Simulation summary

compound & theory & remark & result \\
\hline
2D heterostructure MoTeS/Mo₀.₂₅W₀.₇₅S₂ & r²SCAN+rVV10 with HSE06 band edges & this method failed a lab check: barrier for holes & valence band offset E_v(Mo₀.₂₅W₀.₇₅S₂) − E_v(MoTeS) 0.237 eV \\
2D heterostructure MgI₂/GaGeTe & r²SCAN+rVV10 with HSE06 band edges & this method failed a lab check: barrier for holes & valence band offset E_v(GaGeTe) − E_v(MgI₂) 1.48 eV \\
SnO on SnSe2 & r²SCAN+rVV10 with HSE06 band edges & this method failed a lab check: barrier for holes & valence band offset E_v(SnSe₂) − E_v(SnO) -0.301 eV \\
2D heterostructure WSe₂/HfNI & r²SCAN+rVV10 with HSE06 band edges & this method failed a lab check: barrier for holes & valence band offset E_v(HfNI) − E_v(WSe₂) 0.00433 eV \\
2D heterostructure BiOCl/ZrS₃ & r²SCAN+rVV10 with HSE06 band edges & this method failed a lab check: barrier for holes & valence band offset E_v(ZrS₃) − E_v(BiOCl) 1.56 eV \\
2D heterostructure WS₂/MoSSe & r²SCAN+rVV10 with HSE06 band edges & this method failed a lab check: barrier for holes & valence band offset E_v(MoSSe) − E_v(WS₂) 0.244 eV \\
2D heterostructure PtSTe/ZrS₂ & r²SCAN+rVV10 with HSE06 band edges & unreliable, as it has next to no gap; this method failed a lab check: barrier for holes & valence band offset E_v(ZrS₂) − E_v(PtSTe) -1.72 eV \\
2D heterostructure SnS/GeSe & r²SCAN+rVV10 with HSE06 band edges & this method failed a lab check: barrier for holes & valence band offset E_v(GeSe) − E_v(SnS) 0.116 eV \\